DFT results

r2SCAN+rVV10 predicts that C36H20F4N10O8 (space group P-1) has a number of electrons in occupied 2p states per C atom of 2.5, a DOS-weighted average of E − E_VBM over occupied C 2p states of -6.38 eV, a number of electrons in occupied 1s states per H atom of 0.6, a DOS-weighted average of E − E_VBM over occupied H 1s states of -7.34 eV, a number of electrons in occupied 2p states per O atom of 4.3 and a DOS-weighted average of E − E_VBM over occupied O 2p states of -5.13 eV.
r2SCAN gives L10 MnIr a number of electrons in occupied 3d states per Mn atom of 5.6, a normalized first moment of the occupied Mn 3d projected density of states about EF of -3.14 eV, a number of electrons in occupied 5d states per Ir atom of 8.0 and a normalized first moment of the occupied Ir 5d projected density of states about EF of -3.42 eV.
r2SCAN+rVV10 predicts that Tl3Bi2AsTe6 (space group C2/m) has a number of electrons in occupied 6p states per Bi atom of 2.6, a DOS-weighted average of E − E_VBM over occupied Bi 6p states of -3.65 eV, a number of electrons in occupied 4s states per As atom of 2.0, a DOS-weighted average of E − E_VBM over occupied As 4s states of -10.62 eV, a number of electrons in occupied 4p states per As atom of 2.9 and a DOS-weighted average of E − E_VBM over occupied As 4p states of -3.95 eV.
r2SCAN gives ordered ScSb0.2As0.8 (space group I4/m) a number of electrons in occupied 4s states per As atom of 1.6, a normalized first moment of the occupied As 4s projected density of states about EF of -10.74 eV, a number of electrons in occupied 4p states per As atom of 4.1 and a normalized first moment of the occupied As 4p projected density of states about EF of -2.66 eV.
r2SCAN gives LaCoP (space group P6_3/mmc) a number of electrons in occupied 5d states per La atom of 2.2, a number of electrons in occupied 4f states per La atom of 0.2, a normalized first moment of the occupied La 4f projected density of states about EF of -1.80 eV, a number of electrons in occupied 3d states per Co atom of 7.9, a normalized first moment of the occupied Co 3d projected density of states about EF of -1.70 eV and a number of electrons in occupied 3p states per P atom of 3.8.
r2SCAN predicts that La2Pd4Zn3Ge (space group P-4m2) has a number of electrons in occupied 3d states per Zn atom of 10, a normalized first moment of the occupied Zn 3d projected density of states about EF of -7.31 eV, a number of electrons in occupied 4s states per Ge atom of 1.4, a normalized first moment of the occupied Ge 4s projected density of states about EF of -8.76 eV, a number of electrons in occupied 4p states per Ge atom of 3.1 and a normalized first moment of the occupied Ge 4p projected density of states about EF of -2.88 eV.
r2SCAN gives GdRu2B2 (space group Fddd) a number of electrons in occupied 5d states per Gd atom of 1.8, a normalized first moment of the occupied Gd 5d projected density of states about EF of -2.69 eV, a number of electrons in occupied 4f states per Gd atom of 7.1, a normalized first moment of the occupied Gd 4f projected density of states about EF of -4.99 eV, a number of electrons in occupied 4d states per Ru atom of 7.2 and a normalized first moment of the occupied Ru 4d projected density of states about EF of -2.69 eV.
r2SCAN predicts that ZrIrIn (space group P-62m) has a number of electrons in occupied 5p states per In atom of 2.3 and a normalized first moment of the occupied In 5p projected density of states about EF of -3.06 eV.
r2SCAN gives Y6Si2PSe3 (space group C2/m) a number of electrons in occupied 4d states per Y atom of 2.0, a number of electrons in occupied 3p states per Si atom of 3.3, a normalized first moment of the occupied Si 3p projected density of states about EF of -1.70 eV, a number of electrons in occupied 3p states per P atom of 4.0, a normalized first moment of the occupied P 3p projected density of states about EF of -3.11 eV and a number of electrons in occupied 4p states per Se atom of 4.7.
r2SCAN predicts that EuBN2 (space group R-3c) has a number of electrons in occupied 2p states per N atom of 4.0 and a normalized first moment of the occupied N 2p projected density of states about EF of -2.91 eV.
r2SCAN predicts that Rb2LiNp3O12 (space group R-3m) has a number of electrons in occupied 2p states per O atom of 4.4 and a DOS-weighted average of E − E_VBM over occupied O 2p states of -2.39 eV.
r2SCAN gives Pt2Cu2Au (space group Cmmm) a number of electrons in occupied 5d states per Pt atom of 9.0, a normalized first moment of the occupied Pt 5d projected density of states about EF of -3.03 eV, a number of electrons in occupied 3d states per Cu atom of 9.8, a normalized first moment of the occupied Cu 3d projected density of states about EF of -2.45 eV, a number of electrons in occupied 5d states per Au atom of 9.7 and a normalized first moment of the occupied Au 5d projected density of states about EF of -4.85 eV.
r2SCAN gives HfMnRuRh (space group F-43m) a number of electrons in occupied 4d states per Rh atom of 8.3 and a normalized first moment of the occupied Rh 4d projected density of states about EF of -2.88 eV.
r2SCAN predicts that MgTaCo4 (space group F-43m) has a number of electrons in occupied 5d states per Ta atom of 4.3, a normalized first moment of the occupied Ta 5d projected density of states about EF of -2.88 eV, a number of electrons in occupied 3d states per Co atom of 7.8 and a normalized first moment of the occupied Co 3d projected density of states about EF of -2.69 eV.
r2SCAN gives LaNiRhGaSn (space group P4/nmm) a number of electrons in occupied 5s states per Sn atom of 1.4, a normalized first moment of the occupied Sn 5s projected density of states about EF of -7.82 eV, a number of electrons in occupied 5p states per Sn atom of 2.9 and a normalized first moment of the occupied Sn 5p projected density of states about EF of -2.80 eV.
r2SCAN predicts that MgZnW2N4 (space group P-3m1) has a number of electrons in occupied 3d states per Zn atom of 10, a DOS-weighted average of E − E_VBM over occupied Zn 3d states of -7.79 eV, a number of electrons in occupied 5d states per W atom of 4.1, a DOS-weighted average of E − E_VBM over occupied W 5d states of -4.62 eV, a number of electrons in occupied 2p states per N atom of 4.4 and a DOS-weighted average of E − E_VBM over occupied N 2p states of -5.25 eV.
r2SCAN predicts that BaNiIrSi2 (space group I-4m2) has a number of electrons in occupied 5p states per Ba atom of 6.0, a normalized first moment of the occupied Ba 5p projected density of states about EF of -13.91 eV, a number of electrons in occupied 3d states per Ni atom of 8.9, a normalized first moment of the occupied Ni 3d projected density of states about EF of -2.54 eV, a number of electrons in occupied 5d states per Ir atom of 8.2 and a normalized first moment of the occupied Ir 5d projected density of states about EF of -3.88 eV.
r2SCAN predicts that Rh2PdPt3 (space group P4/mmm) has a number of electrons in occupied 4d states per Rh atom of 8.1, a normalized first moment of the occupied Rh 4d projected density of states about EF of -2.89 eV, a number of electrons in occupied 4d states per Pd atom of 9.2, a normalized first moment of the occupied Pd 4d projected density of states about EF of -2.75 eV, a number of electrons in occupied 5d states per Pt atom of 8.9 and a normalized first moment of the occupied Pt 5d projected density of states about EF of -3.59 eV.
r2SCAN predicts that Zr4Pt2In5 (space group P2/m) has a number of electrons in occupied 4d states per Zr atom of 3.0, a normalized first moment of the occupied Zr 4d projected density of states about EF of -2.40 eV, a number of electrons in occupied 5d states per Pt atom of 8.8, a normalized first moment of the occupied Pt 5d projected density of states about EF of -4.29 eV, a number of electrons in occupied 5s states per In atom of 1.1 and a normalized first moment of the occupied In 5s projected density of states about EF of -6.02 eV.
r2SCAN predicts that Tm4B3C4 (space group P-1) has a number of electrons in occupied 5d states per Tm atom of 1.9, a number of electrons in occupied 2p states per B atom of 2.3, a number of electrons in occupied 2p states per C atom of 3.4 and a normalized first moment of the occupied C 2p projected density of states about EF of -3.09 eV.
r2SCAN gives Cs2Mo2O5(HAsO4)2·H2O (space group P-1) a number of electrons in occupied 4s states per As atom of 0.5, a DOS-weighted average of E − E_VBM over occupied As 4s states of -8.44 eV, a number of electrons in occupied 4p states per As atom of 1.2, a DOS-weighted average of E − E_VBM over occupied As 4p states of -4.46 eV, a number of electrons in occupied 2p states per O atom of 4.9 and a DOS-weighted average of E − E_VBM over occupied O 2p states of -2.00 eV.
r2SCAN gives Sr2BiScO6 (space group R-3) a number of electrons in occupied 6s states per Bi atom of 0.9, a DOS-weighted average of E − E_VBM over occupied Bi 6s states of -8.26 eV, a number of electrons in occupied 6p states per Bi atom of 1.1, a DOS-weighted average of E − E_VBM over occupied Bi 6p states of -3.71 eV, a number of electrons in occupied 3d states per Sc atom of 1.2 and a DOS-weighted average of E − E_VBM over occupied Sc 3d states of -2.16 eV.
r2SCAN gives Cs6Au2O (space group P2_1/c) a number of electrons in occupied 5p states per Cs atom of 5.9, a normalized first moment of the occupied Cs 5p projected density of states about EF of -10.64 eV, a number of electrons in occupied 5d states per Au atom of 9.9, a normalized first moment of the occupied Au 5d projected density of states about EF of -4.17 eV, a number of electrons in occupied 2p states per O atom of 5.4 and a normalized first moment of the occupied O 2p projected density of states about EF of -2.08 eV.
r2SCAN predicts that LaGa6 (space group P4/nbm) has a number of electrons in occupied 4p states per Ga atom of 2.0 and a normalized first moment of the occupied Ga 4p projected density of states about EF of -3.61 eV.